Relaxed structures from a DFT study of the reaction P(SiH3)3(g) + Cl* → P(SiH3)2* + SiH3Cl(g) (exchange with a surface group; the two bonds swap partners) at a surface Ge atom on Cl-covered Ge(111)

They can include metastable forms and reference structures, such as a clean host or a free molecule. Learned potentials proposed many of the starting structures, and made any amorphous part.

A slab (Cl9Ge72H18PSi3), relaxed in r2SCAN+rVV10 with the first 27 atoms held:
103
Lattice="12.0007 0 0 -6.0004 10.3929 0 0 0 32.5" pbc="T T F"
H 0 0 6
H 4 0 6
H 8.001 0 6
H -2 3.464 6
H 2 3.464 6
H 6 3.464 6
H -4 6.929 6
H 0 6.929 6
H 4 6.929 6
Ge 0 0 7.54
Ge 4 0 7.54
Ge 8.001 0 7.54
Ge -2 3.464 7.54
Ge 2 3.464 7.54
Ge 6 3.464 7.54
Ge -4 6.929 7.54
Ge 0 6.929 7.54
Ge 4 6.929 7.54
Ge 0 2.309 8.357
Ge 4 2.309 8.357
Ge 8.001 2.309 8.357
Ge -2 5.774 8.357
Ge 2 5.774 8.357
Ge 6 5.774 8.357
Ge -4 9.238 8.357
Ge 0 9.238 8.357
Ge 4 9.238 8.357
Ge 0.002 2.307 10.795
Ge 4.002 2.307 10.795
Ge 8.002 2.307 10.795
Ge -1.999 5.772 10.795
Ge 2.002 5.772 10.795
Ge 6.002 5.772 10.794
Ge -3.999 9.236 10.794
Ge 0.001 9.236 10.795
Ge 4.002 9.236 10.794
Ge 2.004 1.151 11.612
Ge 6.004 1.151 11.613
Ge 10.004 1.151 11.612
Ge 0.003 4.615 11.611
Ge 4.004 4.616 11.611
Ge 8.003 4.616 11.612
Ge -1.998 8.08 11.612
Ge 2.004 8.081 11.611
Ge 6.004 8.08 11.611
Ge 2.005 1.148 14.059
Ge 6.006 1.149 14.06
Ge 10.006 1.149 14.06
Ge 0.005 4.612 14.057
Ge 4.007 4.614 14.058
Ge 8.005 4.614 14.059
Ge -1.996 8.078 14.058
Ge 2.006 8.079 14.057
Ge 6.007 8.079 14.057
Ge -1.994 3.458 14.88
Ge 2.008 3.457 14.876
Ge 6.007 3.458 14.883
Ge -3.994 6.923 14.881
Ge 0.007 6.922 14.875
Ge 4.009 6.923 14.877
Ge -5.994 10.386 14.883
Ge -1.993 10.387 14.883
Ge 2.007 10.387 14.882
Ge -1.992 3.457 17.33
Ge 2.006 3.454 17.325
Ge 6.007 3.457 17.335
Ge -3.994 6.921 17.333
Ge 0.005 6.923 17.323
Ge 4.009 6.922 17.326
Ge -5.994 10.384 17.335
Ge -1.994 10.386 17.335
Ge 2.007 10.387 17.334
Ge 0.009 2.3 18.109
Ge 4.007 2.303 18.112
Ge 8.01 2.303 18.112
Ge -1.991 5.766 18.106
Ge 2.008 5.765 18.092
Ge 6.007 5.766 18.112
Ge -3.992 9.229 18.113
Ge 0.009 9.229 18.108
Ge 4.008 9.228 18.111
Cl 2.021 5.765 20.247
Cl 0.014 2.325 20.262
Cl 4.003 2.308 20.268
Cl 8.017 2.3 20.268
Cl -1.968 5.764 20.26
Cl 6.008 5.762 20.267
Cl -3.984 9.225 20.269
Cl 0.013 9.21 20.265
Cl 4.009 9.221 20.267
H 1.43 7.405 22.844
H 3.115 4.384 22.852
H -0.981 7.542 23.049
P 0.083 4.671 23.222
Si 0.244 6.887 23.571
Si 2.146 4.168 23.956
H 2.162 2.737 24.351
H 0.385 7.215 25.014
H 2.552 4.995 25.123
H -1.261 2.778 25.22
Si -0.966 4.231 25.158
H -2.243 4.989 25.174
H -0.165 4.611 26.35

A slab (Cl9Ge72H18PSi3), relaxed in r2SCAN+rVV10 with the first 27 atoms held:
103
Lattice="12.0007 0 0 -6.0004 10.3929 0 0 0 32.5" pbc="T T F"
H 0 0 6
H 4 0 6
H 8.001 0 6
H -2 3.464 6
H 2 3.464 6
H 6 3.464 6
H -4 6.929 6
H 0 6.929 6
H 4 6.929 6
Ge 0 0 7.54
Ge 4 0 7.54
Ge 8.001 0 7.54
Ge -2 3.464 7.54
Ge 2 3.464 7.54
Ge 6 3.464 7.54
Ge -4 6.929 7.54
Ge 0 6.929 7.54
Ge 4 6.929 7.54
Ge 0 2.309 8.357
Ge 4 2.309 8.357
Ge 8.001 2.309 8.357
Ge -2 5.774 8.357
Ge 2 5.774 8.357
Ge 6 5.774 8.357
Ge -4 9.238 8.357
Ge 0 9.238 8.357
Ge 4 9.238 8.357
Ge 0.002 2.307 10.793
Ge 4.002 2.307 10.794
Ge 8.003 2.307 10.794
Ge -1.998 5.771 10.794
Ge 2.002 5.771 10.794
Ge 6.002 5.771 10.795
Ge -3.999 9.236 10.794
Ge 0.002 9.236 10.794
Ge 4.003 9.236 10.795
Ge 2.002 1.151 11.609
Ge 6.004 1.152 11.61
Ge 10.005 1.152 11.611
Ge 0.003 4.615 11.611
Ge 4.004 4.615 11.612
Ge 8.004 4.615 11.612
Ge -1.997 8.08 11.61
Ge 2.004 8.08 11.61
Ge 6.004 8.08 11.612
Ge 2.002 1.15 14.055
Ge 6.005 1.15 14.056
Ge 10.008 1.15 14.057
Ge 0.005 4.612 14.056
Ge 4.006 4.613 14.058
Ge 8.006 4.613 14.059
Ge -1.996 8.078 14.055
Ge 2.006 8.077 14.056
Ge 6.006 8.078 14.058
Ge -1.993 3.458 14.882
Ge 2.007 3.457 14.879
Ge 6.008 3.458 14.881
Ge -3.992 6.922 14.881
Ge 0.006 6.921 14.873
Ge 4.008 6.922 14.879
Ge -5.994 10.386 14.883
Ge -1.996 10.388 14.872
Ge 2.008 10.387 14.873
Ge -1.992 3.457 17.334
Ge 2.009 3.454 17.33
Ge 6.008 3.456 17.332
Ge -3.992 6.919 17.332
Ge 0.009 6.918 17.32
Ge 4.007 6.92 17.329
Ge -5.994 10.383 17.335
Ge -1.996 10.386 17.319
Ge 2.01 10.386 17.321
Ge 0.01 2.3 18.11
Ge 4.01 2.298 18.108
Ge 8.01 2.298 18.108
Ge -1.987 5.767 18.111
Ge 2.009 5.763 18.103
Ge 6.009 5.765 18.108
Ge -3.989 9.228 18.109
Ge 0.008 9.231 18.083
Ge 4.006 9.228 18.111
Cl -0.003 9.239 20.237
Cl 0.016 2.301 20.265
Cl 4.017 2.29 20.264
Cl 8.013 2.28 20.265
Cl -1.972 5.776 20.268
Cl 2.006 5.791 20.255
Cl 6.014 5.766 20.264
Cl -3.975 9.225 20.264
Cl 3.983 9.227 20.266
H -1.386 8.045 22.747
H 6.538 0.488 22.873
H 8.938 0.426 23.18
P 1.644 8.039 23.203
Si 1.645 10.247 23.631
Si -0.474 7.673 23.856
H -0.629 6.227 24.154
H 7.467 0.15 25.077
Si 2.616 7.423 25.132
H -0.843 8.454 25.066
H 2.723 5.944 25.158
H 3.977 8.013 25.168
H 1.866 7.874 26.333

A slab (Cl9Ge72H18PSi3), relaxed in r2SCAN+rVV10 with the first 27 atoms held:
103
Lattice="12.0007 0 0 -6.0004 10.3929 0 0 0 32.5" pbc="T T F"
H 0 0 6
H 4 0 6
H 8.001 0 6
H -2 3.464 6
H 2 3.464 6
H 6 3.464 6
H -4 6.929 6
H 0 6.929 6
H 4 6.929 6
Ge 0 0 7.54
Ge 4 0 7.54
Ge 8.001 0 7.54
Ge -2 3.464 7.54
Ge 2 3.464 7.54
Ge 6 3.464 7.54
Ge -4 6.929 7.54
Ge 0 6.929 7.54
Ge 4 6.929 7.54
Ge 0 2.309 8.357
Ge 4 2.309 8.357
Ge 8.001 2.309 8.357
Ge -2 5.774 8.357
Ge 2 5.774 8.357
Ge 6 5.774 8.357
Ge -4 9.238 8.357
Ge 0 9.238 8.357
Ge 4 9.238 8.357
Ge 0.004 2.308 10.795
Ge 4.005 2.308 10.794
Ge 8.005 2.308 10.795
Ge -1.995 5.773 10.794
Ge 2.005 5.773 10.794
Ge 6.005 5.773 10.794
Ge -3.996 9.237 10.793
Ge 0.005 9.237 10.793
Ge 4.004 9.237 10.794
Ge 2.006 1.152 11.611
Ge 6.007 1.152 11.612
Ge 10.007 1.153 11.612
Ge 0.006 4.617 11.611
Ge 4.007 4.617 11.61
Ge 8.007 4.617 11.611
Ge -1.994 8.083 11.609
Ge 2.006 8.082 11.61
Ge 6.007 8.082 11.61
Ge 6.011 1.149 14.058
Ge 2.01 1.15 14.057
Ge 10.01 1.151 14.059
Ge 0.01 4.616 14.057
Ge 4.01 4.615 14.055
Ge 8.011 4.615 14.057
Ge -1.989 8.082 14.054
Ge 2.009 8.08 14.056
Ge 6.011 8.082 14.055
Ge -1.987 3.46 14.879
Ge 2.012 3.459 14.876
Ge 6.012 3.458 14.875
Ge -3.987 6.926 14.873
Ge 0.01 6.926 14.877
Ge 4.013 6.925 14.872
Ge -5.989 10.389 14.882
Ge -1.989 10.389 14.883
Ge 2.013 10.387 14.882
Ge -1.985 3.46 17.33
Ge 2.013 3.461 17.325
Ge 6.015 3.457 17.323
Ge -3.986 6.926 17.321
Ge 0.009 6.926 17.327
Ge 4.009 6.922 17.319
Ge -5.989 10.387 17.334
Ge -1.988 10.391 17.335
Ge 2.016 10.385 17.334
Ge 0.017 2.305 18.11
Ge 4.015 2.309 18.11
Ge 8.017 2.303 18.105
Ge -1.988 5.769 18.106
Ge 2.011 5.769 18.099
Ge 6.016 5.769 18.085
Ge -3.986 9.232 18.109
Ge 0.014 9.233 18.11
Ge 4.017 9.225 18.113
Cl 2.055 5.762 20.249
Cl 6.038 5.765 20.24
Cl 0.032 2.311 20.266
Cl 4.028 2.315 20.268
Cl 8.022 2.302 20.261
Cl -1.983 5.769 20.262
Cl -3.984 9.221 20.265
Cl 0.023 9.227 20.266
Cl 4.033 9.201 20.269
H 6.297 3.633 22.573
H 6.719 6.976 23.019
P 4.015 5.555 23.256
H 4.896 8.462 23.604
H 4.453 2.571 23.728
Si 5.319 3.776 23.678
Si 5.501 7.13 23.854
H 6.056 3.893 24.964
H 1.778 4.538 25.073
Si 2.887 5.517 25.196
H 5.886 7.038 25.287
H 2.321 6.869 25.43
H 3.736 5.141 26.356

A slab (Cl8Ge72H15PSi2), relaxed in r2SCAN+rVV10 with the first 27 atoms held:
98
Lattice="12.0007 0 0 -6.0004 10.3929 0 0 0 32.5" pbc="T T F"
H 0 0 6
H 4 0 6
H 8.001 0 6
H -2 3.464 6
H 2 3.464 6
H 6 3.464 6
H -4 6.929 6
H 0 6.929 6
H 4 6.929 6
Ge 0 0 7.54
Ge 4 0 7.54
Ge 8.001 0 7.54
Ge -2 3.464 7.54
Ge 2 3.464 7.54
Ge 6 3.464 7.54
Ge -4 6.929 7.54
Ge 0 6.929 7.54
Ge 4 6.929 7.54
Ge 0 2.309 8.357
Ge 4 2.309 8.357
Ge 8.001 2.309 8.357
Ge -2 5.774 8.357
Ge 2 5.774 8.357
Ge 6 5.774 8.357
Ge -4 9.238 8.357
Ge 0 9.238 8.357
Ge 4 9.238 8.357
Ge 0.004 2.309 10.793
Ge 4.003 2.312 10.793
Ge 8.003 2.31 10.788
Ge -1.986 5.766 10.793
Ge 2.004 5.772 10.793
Ge 5.995 5.771 10.796
Ge -3.999 9.24 10.806
Ge 0.003 9.234 10.792
Ge 3.998 9.236 10.793
Ge 2.007 1.167 11.623
Ge 6.006 1.152 11.597
Ge 10.003 1.154 11.601
Ge 0.019 4.61 11.627
Ge 3.995 4.615 11.627
Ge 8.006 4.623 11.59
Ge -1.992 8.073 11.607
Ge 2.002 8.078 11.616
Ge 5.996 8.079 11.612
Ge 6.01 1.152 14.036
Ge 10.002 1.156 14.042
Ge 8.011 4.628 14.026
Ge 2.012 1.178 14.076
Ge 0.034 4.603 14.082
Ge 3.99 4.61 14.083
Ge -1.986 8.059 14.05
Ge 1.997 8.074 14.064
Ge 5.983 8.073 14.059
Ge 0.011 0.001 14.839
Ge -1.995 3.469 14.845
Ge 6.022 3.466 14.837
Ge -1.989 10.374 14.831
Ge 0.012 6.907 14.907
Ge 3.985 6.915 14.912
Ge 7.996 6.932 14.858
Ge 2.005 10.39 14.865
Ge 2.018 3.465 15.012
Ge 0.024 0.015 17.273
Ge 8.008 0.005 17.313
Ge -1.996 3.48 17.283
Ge 6.04 3.472 17.271
Ge -3.986 6.935 17.304
Ge -1.978 10.369 17.262
Ge 0.075 6.879 17.365
Ge 3.981 6.91 17.376
Ge 2.036 3.51 17.53
Ge 4.032 9.25 18.037
Ge -0.027 2.307 18.094
Ge 4.094 2.262 18.068
Ge 8.026 2.314 18.088
Ge -1.993 5.782 18.087
Ge 6.016 5.772 18.076
Ge 0.013 9.209 18.06
Ge -3.985 9.25 18.064
Ge 2.031 5.817 18.42
Cl 4.604 1.965 20.153
Cl -0.418 2.163 20.221
Cl 8.058 2.321 20.242
Cl 5.948 5.697 20.239
Cl -2.247 5.753 20.232
Cl 0.008 9.168 20.223
Cl -3.988 9.316 20.224
Cl 4.074 9.29 20.2
H 2.179 2.907 20.552
P 1.349 5.838 20.656
Si 2.199 3.965 21.572
H 3.984 6.966 22.037
H 3.569 4.166 22.103
Si 2.515 7.076 22.141
H 2.058 8.477 22.201
H 1.277 3.63 22.683
H 2.07 6.372 23.376
